DFT results

## pristine W(110) compared to a-SiO2 with a surface OH density of 4.1 per nm², initial uptake of HfCl4 after the inhibitor 1,3-diisopropylimidazol-2-ylidene (100 Pa; a full layer wherever it stays), precursor partial pressure 10 Pa
transition-state theory on rev-vdW-DF2//r²SCAN+rVV10 (no better than guessing on published processes) results
remark: this method missed its lab check on sticking probabilities; first steps on ideal surfaces, not a film's selectivity; one patch of a glass that a learned potential made; the slab has a lower form; this approach missed its lab check on selectivity; uptake on SiO2 may be too high; uptake on W(110) may be too high
log10(R_W(110)/R_SiO2) for uptake at 150 °C: 0.0
log10(R_W(110)/R_SiO2) for uptake at 250 °C: 0.0
log10(R_W(110)/R_SiO2) for uptake at 350 °C: 0.5